{"formula": "GeN₈Si₅", "sg": "No. 6", "case": "-3% [010] uniaxial strain", "xc": "GFN1-xTB (tight binding)", "calculated smallest direct gap [eV]": 3.936}
{"formula": "Bi₂Se₄Sn", "sg": "No. 119", "xc": "r²SCAN", "volume [Å³ per atom]": 29.3}